Simulation summary

crystal & symmetry & system & method & mean density of states in a window of roughly ±0.2 eV centred on EF [states/eV per atom] \\
\hline
tetratantalum hafnium pentacarbide & #139 & (1 1 0)-oriented surface, 8.9 Å thick film & PBEsol & 0.266 \\